DFT results

amorphous InGaZnO4 of low density (5.24 g/cm³), O atom (bonded to 3 In; 3.64 Å from the defect) at an O vacancy (charge 0; the missing O was bonded to 1 In, 1 Ga and 2 Zn; nearest metals Ga at 1.5 Å, In at 1.9 Å, Zn at 2.4 Å, Zn at 2.5 Å and Zn at 3.6 Å) / r2SCAN meta-GGA (remark: such values missed their lab check; a learned potential made the glass) / nuclear quadrupole coupling constant C_Q of ¹⁷O 5.98 MHz / quadrupolar asymmetry 0.50